Simulation summary

| Formula | Case | Method | Remark | Log10 of the equilibrium fractional coverage by the intact molecule, ignoring reactions (250 °C) |
|---|---|---|---|---|
| a-SiO$_2$ with an OH site density of 4.1 sites/nm² | phenol adsorbed, surface cell area 1.45 nm², p = 10 Pa | transition-state theory on optB88-vdW//r2SCAN+rVV10 | not checked against measurements; one patch of a glass that a learned potential made; the reference surface relaxed to a lower form; the slab has a lower form | -2.1 |